Sn12Pt4La (space group Im-3, no. 204); r²SCAN; interband contribution to ε_2 at 0.5 eV: 113; interband contribution to ε_2 at 0.75 eV: 74; interband contribution to ε_2 at 1 eV: 39; interband contribution to ε_2 at 1.25 eV: 23; interband contribution to ε_2 at 1.5 eV: 24; interband contribution to ε_2 at 2 eV: 25
RhV2C (space group R3m, no. 160); r²SCAN (remark: metallic, and in good metals electrons carry most of the heat); Wiedemann–Franz electronic thermal conductivity at 300 K: 26 W/m-K; bulk modulus divided by modulus of rigidity: 2.68; speed of sound (longitudinal): 6.95 km/s; shear wave velocity: 3.47 km/s; average speed of sound: 3.89 km/s; Θ_D: 515 K; κ_ph,min: 1.5 W/m-K
Fe2YBa3O8 (space group P-3m1, no. 164); r2SCAN+U; number of 2p electrons per oxygen atom in filled states: 5.2; O 2p-band center vs. E_F (occupied states): -2.22 eV
C24H34Cl2N4NiO4P2S4 (space group P-1); HSE06; calculated VBM–CBM gap: 3.9 eV
TiZr2N3 (space group I4/mmm, no. 139); r²SCAN; CIE 1976 lightness: 91; a*: 0.00; b*: 22; C*_ab: 22
Pd2Pt6Al (space group P42/mnm); r²SCAN; magnitude of C_Q(Al): 0.997 MHz; frequency of the uppermost Al NQR line: 0.299 MHz
C30H20Cd3N14S12 (space group P-1, no. 2); HSE06; calculated VBM–CBM gap: 2.9 eV
Ru3Cr (space group Imm2, no. 44); r²SCAN (remark: metallic, and in good metals electrons carry most of the heat); bulk modulus divided by modulus of rigidity: 1.70; speed of sound (longitudinal): 6.54 km/s; shear wave velocity: 3.76 km/s; average speed of sound: 4.17 km/s; Θ_D: 523 K; κ_ph,min: 1.4 W/m-K
PdRaF6 (space group R-3m, no. 166); HSE06; calculated VBM–CBM gap: 4.4 eV
Gd3CoAlS7 (space group P63); HSE06; calculated smallest direct gap: 2.51 eV
GaRh2LaGe (space group I4mm, no. 107); r²SCAN; number of 4s electrons per gallium atom in filled states: 1.1; Ga 4s-band center vs. E_F (occupied states): -6.83 eV; number of 4p electrons per gallium atom in filled states: 2.1; Ga 4p-band center vs. E_F (occupied states): -2.87 eV; number of 4s electrons per germanium atom in filled states: 1.3; Ge 4s-band center vs. E_F (occupied states): -9.34 eV
Al4Au2Y3 (space group C2/m, no. 12); r²SCAN; stiffness matrix element C46: -3.8 GPa